Calculated properties

Ca₃SiGe₅ (R3) (biaxially strained by -1.6% in the (0001) plane) was studied in PBE+D3(BJ), where its electronic DOS in a window of about ±0.2 eV centered on the Fermi energy equals 0.108 states/eV per atom, its energy difference ΔE with respect to the unstrained lattice equals 4.651 meV per atom and its average in-plane normal stress (+ tensile, − compressive) equals -2.166 GPa.
Within r²SCAN, Hf₅C₂N₃ (R3̄m) is found to have an average volume per atom of 12 Å³ per atom.